With HSE06 hybrid DFT, we obtain for the (Sb_Si + Hᵢ) complex in Si (in its lowest form at each charge) a V_rel (q = 0) of 13.1 Å³, a rate of change of formation energy with (001) in-plane biaxial tensile strain at charge 0 of -101 meV/%, a dE_f/dε for uniaxial stress ∥ [110] (ε > 0 in tension, q = 0, min. over orientations) of -53 meV/% and a strain derivative of the defect formation energy for uniaxial stress along [110] (tensile strain positive), charge state 0, maximum over defect orientations of -41 meV/%. Calculations on a Nᵢ center in 3C-SiC (in the lowest form on its migration path) with GGA-PBEsol (remark: a rival form or path lies close; not checked against measurements) yield a V_rel (q = 0) of 11.2 Å³. With DD-r2SCAN, we obtain for F on O's site next to Mg on Hf's site in monoclinic HfO2 (P21/c) (in its lowest form at each charge) (remark: not checked against measurements) a relaxation volume (charge state -1, electron reservoir at the VBM) of 1.4 Å³, a charge-state -1 relaxation volume, Fermi level pinned to the conduction band edge of 0.1 Å³, a gradient of formation energy against tensile biaxial strain, (001) plane, charge -1, p-type limit (E_F at VBM) of 7 meV/% and a formation energy change per unit tensile strain under [100] uniaxial stress, q = -1, E_F at the valence band maximum of -54 meV/%.